DFT results

Y4IrAl (space group F-43m) was studied in r²SCAN, where its number of interstitial electrons per formula unit equals 0.17. KBaIrH6 (space group F-43m) was studied in r²SCAN, where its r2SCAN gap without SOC equals 3.38 eV. Within r²SCAN, Y4Pd15Bi (space group P4/mmm) is found to have an Im ε_inter at ħω = 0.5 eV of 40, an Im ε_inter at ħω = 0.75 eV of 31, an Im ε_inter at ħω = 1 eV of 21, an Im ε_inter at ħω = 1.25 eV of 16, an Im ε_inter at ħω = 1.5 eV of 16 and an Im ε_inter at ħω = 2 eV of 19. Ca2MnPd5Cu2 (space group P4/mbm) was studied in r²SCAN, where its principal component of the electric field gradient at the calcium site equals -1.20 ×10²¹ V/m², its EFG asymmetry parameter η at the Ca site equals 0.01, its absolute value of eQV_zz/h at the calcium nucleus equals 1.19 MHz, its highest zero-field quadrupole resonance frequency of the Ca nuclei equals 0.254 MHz, its principal component of the electric field gradient at the manganese site equals -4.69 ×10²¹ V/m² and its EFG asymmetry parameter η at the Mn site equals 0.00. Within r2SCAN shifted to the HSE06 gap, MgS (magnesium sulfide) (space group R3m) is found to have a n(0) of 1.97, an ε_inf of 3.87, a refractive index at a wavelength of 589 nm of 2.02, a Δn (long-wavelength limit) of 0.011, an optical birefringence at 589 nm of 0.014 and a reciprocal dispersive power of 25. Experiment gives MgS (Fm-3m) a refractive index of 2.271 (at 589 nm, 298 K). Experiment gives MgS (rock-salt, Fm-3m) an electronic permittivity of 5.11. Within r²SCAN, WIrPt (space group Imm2) is found to have a stiffness matrix element C11 of 620 GPa, a stiffness matrix element C12 of 263 GPa, a stiffness matrix element C13 of 130 GPa, a stiffness matrix element C22 of 516 GPa, a stiffness matrix element C23 of 273 GPa and a stiffness matrix element C33 of 538 GPa. Within r²SCAN, Nd2Ir7 (space group R-3m) is found to have an average volume per atom of 17.9 Å^3/atom. Gd2W2O7 (space group I41/a) was studied in r2SCAN+U, where its TMF equals 139 K and its Weiss temperature equals 5.7 K.